DFT results

According to r²SCAN, Sc35CuSb18P18 (space group P3m1) has an elastic shear modulus of 47 GPa and a Young's modulus of 118 GPa.
According to r²SCAN, a Ge1 Hg1 K2 Te4(312) slab (space group I-42m) has a surface energy γ of 0.27 J/m2.
At the r²SCAN+rVV10 level, a Mg3 Se2 Te1(110) slab (space group Cmc21) shows a surface energy γ of 0.52 J/m2.
According to r²SCAN, the (11-21) surface of Zr3Cu4Ge2 (space group P-62m) (remark: on the Cu side of (11−21), N next to Zr, H to Cu and Zr) has an Ea(NH3* dissociation, r2SCAN) of 0.76 eV, a r2SCAN transition-state energy for NH3 dissociation of -0.615 eV and an energy of dissociatively adsorbed NH3 with adjacent fragments, using the r²SCAN functional of -2.84 eV.
At the r²SCAN level, Cd1 Gd1 Pd1 (space group P-62m) shows a compression modulus of 87 GPa.
At the r²SCAN+rVV10 level, Ir1 Ni2 (space group Immm) shows a crystal density of 14.43 g/cc, an energy relative to competing phases of 38 meV per atom, a cohesive energy of the solid of 5.78 eV atom⁻¹ and a DOS(EF) of 0.86 per eV per atom.
According to r²SCAN+rVV10, Hf3 O1 Zn3 (space group Fd-3m) has an elastic shear modulus of 91 GPa and a Young's modulus of 226 GPa.
At the r²SCAN level, the (10-11) surface of sudburyite (palladium monoantimonide) (space group P63/mmc) shows a work function of 4.71 eV.